compound, system, method, remark, reacting Mo-O distance at the transition state [Å], reacting N-Al distance at the transition state [Å], reacting Mo-N distance at the transition state [Å], reacting O-Al distance at the transition state [Å]
non-crystalline Al₂O₃ with 7.2 surface OH groups per square nanometer, "reaction [C5H7O2]* + Mo(NMe2)4 → NMe2* + [C5H7O2]Mo(NMe2)3* (Mo(NMe2)4 = tetrakis(dimethylamido)molybdenum) at a full inhibitor layer of acetylacetone (enol) (bound by Hacac + OH* → C5H7O2* + H2O; 3.6 per nm²), less one molecule per cell,, 1.11 nm² cell", r²SCAN+rVV10, an unconfirmed saddle; one patch of a glass that a learned potential made; the slab has a lower form, 3.79, 2.64, 2.06, 1.93